Computed values

[r2SCAN+rVV10] Mg/GaSe monolayer with one upper-face Se monovacancy (one Mg atom, no substrate), transition state for permeation through the layer: z coordinate relative to the sheet's mid-plane = -0.70 angstrom, Bader charge of Mg = 1.61 e, Hirshfeld spin moment of Mg = 0.00 Bohr magnetons, total magnetic moment = 0 Bohr magnetons, d_min(Mg–Ga) = 2.55 angstrom, d_min(Mg–Se) = 2.61 angstrom
[r2SCAN+rVV10] single Pt atom on S-deficient freestanding monolayer 1T-SnS2, one S atom removed from the top surface, at the site of strongest binding: z coordinate relative to the sheet's mid-plane = -0.65 angstrom, Bader charge of Pt = -0.34 e, Hirshfeld spin moment of Pt = 0.00 Bohr magnetons, total magnetic moment = 0 Bohr magnetons, d_min(Pt–S) = 2.48 angstrom, d_min(Pt–Sn) = 2.52 angstrom
[r2SCAN+rVV10] Cs single atom + V_S(top) in free-standing 1H-MoS2 monolayer, adsorption site on approach from below (remark: this method missed its lab check): z coordinate relative to the sheet's mid-plane = -4.38 angstrom
[r2SCAN+rVV10] single Sr atom on S-deficient freestanding monolayer 1T-SnS2, one S atom removed from the top surface, at its adsorption site for approach from above (remark: this method missed its lab check): z coordinate relative to the sheet's mid-plane = 2.74 angstrom
[r2SCAN+rVV10] Hf single atom + V_Se(top) in free-standing 1H-WSe2 monolayer, transition state for permeation through the layer: z coordinate relative to the sheet's mid-plane = -3.09 angstrom, Bader charge of Hf = 1.25 e, Hirshfeld spin moment of Hf = 1.36 Bohr magnetons, total magnetic moment = 2 Bohr magnetons, d_min(Hf–Se) = 2.45 angstrom, d_min(Hf–W) = 3.19 angstrom
[r2SCAN+rVV10] one Al atom on free-standing monolayer 1H-WS2 with a vacancy of one W and three of its S neighbours (cut from the upper face), at the transition state for passing through: z coordinate relative to the sheet's mid-plane = -2.06 angstrom, Bader charge of Al = 1.16 e, Hirshfeld spin moment of Al = 0.43 Bohr magnetons, total magnetic moment = 1 Bohr magnetons, d_min(Al–S) = 2.31 angstrom, d_min(Al–W) = 2.95 angstrom
[r2SCAN+rVV10] one Ir atom on a free-standing 1H-WS2 sheet with a WS3 vacancy complex cut from the top side, three S neighbours of the missing W being absent, at its adsorption site for approach from above (remark: this method missed its lab check): z coordinate relative to the sheet's mid-plane = -0.38 angstrom
[r2SCAN+rVV10] one Sn atom on a free-standing 1H-WSe2 sheet with a WSe3 vacancy complex cut from the top side, three Se neighbours of the missing W being absent, at its adsorption site for approach from above (remark: this method missed its lab check): z coordinate relative to the sheet's mid-plane = 2.13 angstrom
[r2SCAN+rVV10] single Sn atom on S-deficient freestanding monolayer 1T-SnS2, one S atom removed from the top surface, adsorption site on approach from below (remark: this method missed its lab check): z coordinate relative to the sheet's mid-plane = -3.31 angstrom
[r2SCAN+rVV10] Mn single atom + V_Te(top) in free-standing 1H-MoTe2 monolayer, at its adsorption site for approach from above (remark: this method missed its lab check): z coordinate relative to the sheet's mid-plane = 1.70 angstrom
[r2SCAN+rVV10] Ru/GaS monolayer with one upper-face S monovacancy (one Ru atom, no substrate), adsorption site on approach from below (remark: this method missed its lab check): z coordinate relative to the sheet's mid-plane = -3.84 angstrom
[r2SCAN+rVV10] one Sb atom on a free-standing 1H-WSe2 sheet with a WSe3 vacancy complex cut from the top side, three Se neighbours of the missing W being absent, at its adsorption site for approach from above (remark: this method missed its lab check): z coordinate relative to the sheet's mid-plane = 1.73 angstrom
[r2SCAN+rVV10] single In atom on S-deficient freestanding monolayer 1T-PtS2, one S atom removed from the top surface, at its adsorption site for approach from above (remark: this method missed its lab check): z coordinate relative to the sheet's mid-plane = 2.42 angstrom
[r2SCAN+rVV10] Bi single atom + V_Se(top) in free-standing 1H-WSe2 monolayer, transition state for permeation through the layer: z coordinate relative to the sheet's mid-plane = -1.66 angstrom, Bader charge of Bi = 0.41 e, Hirshfeld spin moment of Bi = 0.03 Bohr magnetons, total magnetic moment = 1 Bohr magnetons, d_min(Bi–Se) = 2.55 angstrom, d_min(Bi–W) = 2.79 angstrom
[r2SCAN+rVV10] Cs single atom + V_Se(top) in free-standing 1H-MoSe2 monolayer, at its adsorption site for approach from above (remark: this method missed its lab check): z coordinate relative to the sheet's mid-plane = 3.72 angstrom
[r2SCAN+rVV10] one Ir atom on free-standing single-layer h-BN with an SW (55-77) defect, adsorption site on approach from below (remark: this method missed its lab check; the atom heals the defect): z coordinate relative to the sheet's mid-plane = -1.70 angstrom